Calculated properties

SiH2Cl2* → SiH2Cl* + Cl* over Si-terminated CoSi2(111) in the presence of 3.6 CO per nm², 1.12 nm² cell by r2SCAN+rVV10//rev-vdW-DF2 (remark: not checked against measurements) -> ΔE_rxn (species adsorbed separately) -0.42 eV
the reaction MoCp2* → Mo(cyclo[CCHCHCHCH])(Cp)* + H* on Mo/Si-terminated tetragonal MoSi2(110) by rev-vdW-DF2 (remark: this method puts whole depositions too far uphill; an adsorbate's ring lies on the surface, and has nearly left its metal) -> ΔE_rxn (species adsorbed separately) -0.26 eV